With DD-RSH-CAM, we obtain for ruthenium in an interstitial position (Ru_i) in InAl3P4 (P-43m) (chemically ordered alloy) (remark: a lower state may be missing; less sure for a partly filled d or f shell; a charge may not be stable; this method missed its lab check) a (0/-2) level relative to the valence band maximum of 2.40 eV and a (0/-2) level's depth below the conduction band minimum of 0.15 eV. With HSE06 on r2SCAN geometries, we obtain for an extra Ni atom in hydrogenated amorphous silicon carbide (SiC:H) with 42% H (mean over cells' lowest sites) (remark: not checked against measurements; the glass is a bond-switching model) a (+2/+1) level relative to the valence band maximum of 0.22 eV, a (+1/0) level relative to the valence band maximum of 0.59 eV and an acceptor ionization energy (0/-1) of 2.64 eV. Calculations on substitutional nitrogen on the carbon site adjacent to a vacant carbon site (N_C–Va_C) in 4H-carborundum (on a hexagonal C lattice site and a quasi-cubic C lattice site, respectively, total spin moment 1 μB in the +2 charge state and 0 μB in the +1 charge state) with hybrid DFT (HSE06) (remark: the pair isn't bound at some charges) yield a (+2/+1) level relative to the valence band maximum of 1.27 eV and a (+2/+1) level's depth below the conduction band minimum of 1.87 eV. With r2SCAN with HSE06 band edges, we obtain for substitutional tungsten on the zirconium site (W_Zr) in monoclinic zirconium oxide (remark: spin-orbit coupling matters here, and is left out; less sure for a partly filled d or f shell; a charge may not be stable; an unsure finite-size correction; the host's gap may be too narrow) a (-3/-4) level relative to the valence band maximum of 5.21 eV and a (-3/-4) level's depth below the conduction band minimum of 0.00 eV. Calculations on a vacant nitrogen site adjacent to hydrogen in an interstitial position (Va_N–H_i) in β-trisilicon tetranitride (P63/m) (3-fold Si-coordinated N site, mean distance 1.74 Å, total magnetic moment 0 μB for q = 0 and 1 μB for q = -1, metastable configuration for q = 0) with hybrid DFT (HSE06) (remark: one charge is never the lowest (negative U)) yield an acceptor ionization energy (0/-1) of 3.88 eV and a (0/-1) level's depth below the conduction band minimum of 1.88 eV. With DD-r2SCAN, we obtain for substitutional phosphorus on the silicon site adjacent to a native oxygen interstitial (P_Si–O_i) in alpha-quartz silicon(IV) oxide (total magnetic moment 1 μB for q = 0 and 0 μB for q = -1, metastable configuration at q = 0) an acceptor ionization energy (0/-1) of 4.65 eV and a (0/-1) level's depth below the conduction band minimum of 5.93 eV. With DFT (r2SCAN), we obtain for interstitial O in MgO (Fm-3m) (net spin 1 μB at charge +1 and 0 μB at charge 0) (remark: this method missed its lab check) a (+1/0) level relative to the valence band maximum of 0.08 eV and a donor ionization energy (+1/0) of 5.61 eV. With DFT (r2SCAN), we obtain for substitutional phosphorus on the oxygen site (P_O) in beta-gallia (on the O site with 4 Ga neighbours at a mean 2.01 Å, and after taking an electron on the O site with 3 Ga neighbours at a mean 1.87 Å, net spin 0 μB at charge +7 and 1 μB at charge +6) (remark: it has rearranged away from the named sites; the same atoms are lower as another defect; one charge is never the lowest (negative U); an unsure charge correction; this method missed its lab check) a (+7/+6) level relative to the valence band maximum of 0.63 eV and a (+7/+6) level's depth below the conduction band minimum of 2.39 eV. Calculations on substitutional palladium on the aluminum site (Pd_Al) in magnesium aluminium oxide spinel with G0W0 from r2SCAN + r2SCAN relaxation energies (remark: less sure for a partly filled d or f shell; an unsure finite-size correction; the host's gap may be too narrow; not converged with the cell's size; not checked against measurements) yield a (-2/-3) level relative to the valence band maximum of 7.33 eV. With G0W0 from r2SCAN + r2SCAN relaxation energies, we obtain for substitutional rhenium on the magnesium site (Re_Mg) in MgZn7Se8 (F-43m) (chemically ordered alloy) (remark: spin-orbit coupling matters here, and is left out; less sure for a partly filled d or f shell; the host's gap may be too narrow; not converged with the cell's size; not checked against measurements) a (+2/+1) level relative to the valence band maximum of 0.92 eV. Calculations on Mn on B's site in cubic BAs (F-43m) with r2SCAN with HSE06 band edges (remark: less sure for a partly filled d or f shell; this method missed its lab check) yield a (+1/0) level relative to the valence band maximum of 0.36 eV, a donor ionization energy (+1/0) of 1.47 eV, an acceptor ionization energy (0/-1) of 0.96 eV and a (0/-1) level's depth below the conduction band minimum of 0.87 eV. With DD-RSH-CAM, we obtain for argon in an interstitial position (Ar_i) in trigonal yttrium oxide fluoride (remark: a lower state may be missing; the carriers may be the host's own; a charge may not be stable; the host's gap may be too wide; this method missed its lab check) a (+1/0) level relative to the valence band maximum of 2.05 eV, a donor ionization energy (+1/0) of 6.47 eV, a (0/-2) level relative to the valence band maximum of 7.76 eV and a (0/-2) level's depth below the conduction band minimum of 0.77 eV. With DD-r2SCAN, we obtain for sulfur on a lattice site adjacent to tellurium on a lattice site (S_Si–Te_Si) in c-elemental silicon (most stable geometry for each charge state) a (+1/0) level relative to the valence band maximum of 1.00 eV, a shift per unit pressure of the (+1/0) defect level measured from the valence band edge, ET − EV of -12 meV/GPa and a pressure coefficient of the energy separation from the (+1/0) level up to the CBM of -5 meV/GPa. With DFT (r2SCAN), we obtain for aluminum on a lattice site adjacent to a native carbon interstitial (Al_C–C_i) in diamond (carbon) (most stable geometry for each charge state) (remark: the spin is unsure) a (-1/-2) level relative to the valence band maximum of 3.48 eV, a shift per unit pressure of the (-1/-2) defect level measured from the valence band edge, ET − EV of 0 meV/GPa and a pressure coefficient of the energy separation from the (-1/-2) level up to the CBM of 5 meV/GPa. With hybrid DFT (HSE06), we obtain for substitutional manganese on the gallium site adjacent to substitutional phosphorus on the nitrogen site (Mn_Ga–P_N) in α-gallium mononitride (most stable geometry for each charge state) (remark: not checked against measurements) a (+2/+1) level relative to the valence band maximum of 0.49 eV, a shift per unit pressure of the (+2/+1) defect level measured from the valence band edge, ET − EV of 0 meV/GPa and a pressure coefficient of the energy separation from the (+2/+1) level up to the CBM of 38 meV/GPa. Calculations on substitutional carbon on the oxygen site adjacent to substitutional tungsten on the hafnium site (C_O–W_Hf) in monoclinic hafnium dioxide (P21/c) (most stable geometry for each charge state) with DFT (r2SCAN) (remark: its two charges lie on unlike sites or axes; not checked against measurements) yield an acceptor ionization energy (0/-1) of 3.53 eV, a shift per unit pressure of the (0/-1) defect level measured from the valence band edge, ET − EV of 28 meV/GPa and a pressure coefficient of the energy separation from the (0/-1) level up to the CBM of -22 meV/GPa.